Calculated properties

Ti2Ta3W (P-1), (2-11) surface | r2SCAN meta-GGA | WF: 4.72 eV
hexagonal Pd4SrSi (P6/mmm, No. 191) | r2SCAN meta-GGA | volume per atom: 18.3 Å³ per atom
trigonal Ta2CuS4 (P3m1, No. 156) | r2SCAN+rVV10 | average voltage vs. Li down to 0.05 V: 1.31 V | specific capacity Q for Li at potentials ≥ 0.05 V: 387 mAh/g | ΔV/V (Li half-cell, discharged to 0.05 V): 87 %
tetragonal In4AsS3 (I4/mmm, No. 139) | r2SCAN meta-GGA | formation enthalpy: -0.51 eV per atom
rhombohedral ZnCa4O5 (R-3m, No. 166) | r2SCANh | formation enthalpy: -2.85 eV per atom
monoclinic BaBS3 (P21/c, No. 14), (111) face | r2SCAN meta-GGA | surface energy σ: 0.33 J m⁻²
rhombohedral Sr3GaB3O9 (R-3, No. 148) | r2SCAN meta-GGA | compression modulus: 102 GPa
orthorhombic SnInFe (Fddd, No. 70) | r2SCAN meta-GGA | formation enthalpy: 0.11 eV per atom
orthorhombic Zn2Ni3Ca (Cmmm, No. 65) | r2SCAN meta-GGA | volume per atom: 14.5 Å³ per atom
cubic cadmium sulfide (F-43m, No. 216) | HSE06 hybrid DFT | calculated bandgap: 2.10 eV; vs lab value: band gap 2.42 eV (sphalerite, 298 K)
orthorhombic NaGe2N3 (Cmc21, No. 36) | r2SCAN meta-GGA | total magnetic moment per atom: 0.00 μB/atom
monoclinic V3Y2O9 (P21, No. 4) | r2SCAN+U | volume per atom: 11.4 Å³ per atom